DFT results

[optB88-vdW on rev-vdW-DF2 geometries] bare (001)-oriented monoclinic ZrO2 surface, ordered monolayer of the amine C8H19N (R-NH2 → RNH2*, R = octyl) (remark: this kind of calculation missed its lab check; at one density or more, includes a rearrangement of the surface): packing density with the lower energy per molecule (2.48 vs. 3.73) = 2.48 molecules/nm²
[rev-vdW-DF2] bare Au(111), ordered monolayer of the phosphonic acid C6H6F9O3P (R-PO(OH)2 → RPO3H* + ½ H2, R = 1H,1H,2H,2H-perfluorohexyl) (remark: this kind of calculation missed its lab check; without the herringbone reconstruction): energetically most favorable coverage on a per-molecule basis (out of 2.29, 2.75 and 3.43) = 2.29 molecules/nm²
[BEEF-vdW on rev-vdW-DF2 geometries] bare CoSi2(111), ending in a Si-Co-Si trilayer, ordered monolayer of the amine C10H6F17N (R-NH2 → RNH2*, R = 1H,1H,2H,2H-perfluorodecyl) (remark: this kind of calculation missed its lab check): energetically most favorable coverage on a per-molecule basis (out of 2.34, 2.73 and 3.28) = 2.34 molecules/nm²
[optB88-vdW on rev-vdW-DF2 geometries] bare tetragonal SrTiO3(001), TiO2-ended, ordered monolayer of the amine C10H6F17N (R-NH2 → RNH2*, R = 1H,1H,2H,2H-perfluorodecyl) (remark: this kind of calculation missed its lab check): energetically most favorable coverage on a per-molecule basis (out of 1.65, 2.2 and 3.3) = 1.65 molecules/nm²